Computed values

| crystal | space group | theory | ε_elec from r2SCAN |
|---|---|---|---|
| Li3LuCl6 | C2 | r²SCAN | 2.83 |
| Cu8InGa7O16 | P1 | r²SCAN | 7.26 |